PBEsol predicts that Ag16SiGe in C2/m, no. 12 has a bulk modulus of 118 GPa. PBEsol+DMFT predicts that a (110)-oriented surface of Co-Pt-Pd compound CoPt2Pd in P4/mmm, no. 123 (3.8 Å slab) has a largest lasting moment of a d shell in the paramagnet of 1.865 μB and a largest instantaneous moment of a d shell of 2.020 μB. HSE06 predicts that a (110)-oriented surface of cadmium zinc telluride CdZnTe2 in Pmc2_1, no. 26 (7.7 Å slab) has a calculated smallest direct gap of 2.366 eV. HSE06 predicts that a (10-11)-oriented surface of Au-In-Ga compound Au4InGa2 in R-3m, no. 166 (7.3 Å slab) has a density of states within about 0.2 eV of the Fermi level of 0.333 states/eV per atom. PBEsol gives a neutral vacant Co site (next to 4 Co and 4 Fe) in Fe-Co compound Fe3Co4 in R3m, no. 160 (cell size N_atoms = 28) a mean outward shift of the defect site's first shell of neighbours of -0.082 Å and a largest shift of a host atom of 0.180 Å. PBEsol predicts that a (001)-oriented surface of Pd-Ni compound Pd2Ni in I4/mmm, no. 139 (5.4 Å slab) has a net moment of 0.51 μB/atom. TASK gives a (11-20)-oriented surface of barium manganese platinum oxide BaMnPtO6 in P312, no. 149 (10.2 Å slab) a net moment of 0.11 μB/atom. HSE06+D3 predicts that a nanosheet of TiS2I2 in C2/m, no. 12 (1 monolayer) has a calculated band gap of 1.77 eV. HSE06 gives Al substituting for Cd (site 6 of 7) in MgCd7SSe7 in P3m1 (1 in 21) (remark: doubtful: it includes the strain energy of another functional's geometry) a substitution energy of 0.55 eV. r²SCAN predicts that the copper nickel zinc silicide CuNiZn2Si in P2/m, no. 10 has an energy of formation of -0.19 eV/atom. HSE06 gives the (110) surface of SrCaAuAg in F-43m (7.9 Å film) a work function of 2.65 eV. HSEsol predicts that a (010)-oriented surface of gold gallium telluride AuGaTe3 in P-1, no. 2 (12.8 Å slab) has a calculated smallest direct gap of 0.376 eV. HSE12s gives the (111) surface of IrRh3 in Pm-3m (4.4 Å film) a calculated band gap of 0.00 eV. MS1 gives a Co atom occupying a Cu lattice site in stannite Cu2ZnGeTe4 (1 out of 8) (remark: doubtful: the moment doesn't fit the electron count, so bands are partly filled on this k-mesh) a net spin moment of the cell of 2.373 μB and a largest spin moment on one atom of 2.191 μB. PBEsol gives InNiO3 in R3c a calculated band gap of 0.00 eV. rev-vdW-DF2 gives the (100) surface of CaScPt2Al in I-4m2 (12.5 Å film) a calculated band gap of 0.00 eV. r²SCAN gives a (10-11)-oriented surface of barium copper phosphide BaCu4P2 in R-3m, no. 166 (6.9 Å slab) a mean distance to the nearest neighbour of 2.473 Å, a distance between the film's outermost nuclei of 6.102 Å and a shortest distance between two atoms of 2.273 Å. PBEsol predicts that MgPd5Al2 in Fmmm has a density of states within about 0.4 eV of the Fermi level of 0.347 states/eV per atom. PBEsol+DMFT gives the lanthanum copper cobalt phosphide LaCuCoP2 in I-4m2, no. 119 a calculated band gap of 0.00 eV. r2SCAN+D3(BJ) predicts that an Al atom occupying a Cd lattice site in lead cadmium iodide PbCdI4 in C2/m, no. 12 (1 out of 6) has a substitution energy of 1.32 eV. r2SCAN+rVV10 gives Pb2Sn2Se3Te in Amm2 a hole mass (harmonic mean over directions) of 0.110 m_e. PBEsol predicts that Sr2SiO4 in Fddd has a mean electron mass of 0.42 m_e. vdW-DF-C09 gives a Mo atom occupying a Hf lattice site in dihafnium sulfide (Hf2S) in P6_3/mmc, no. 194 (1 out of 16) a density of states within about 0.4 eV of the Fermi level of 0.572 states/eV per atom. optPBE-vdW predicts that an In atom occupying a Zn lattice site in Ba-Pd-Zn compound Ba3Pd4Zn4 in I-42m, no. 121 (1 out of 12) has a density of states within about 0.4 eV of the Fermi level of 0.550 states/eV per atom.